Calculated properties

| Formula | Space group | Case | Theory | Density of states within about 0.4 eV of the Fermi level [states/eV per atom] |
|---|---|---|---|---|
| PdCo3SiGe3 | Cm | Pt substituting for Pd, 1 in 4 | GGA-PBEsol | 0.566 |
| In2BPAs2 | Imm2 | neutral P interstitial, 30-atom cell | HSEsol | 0.091 |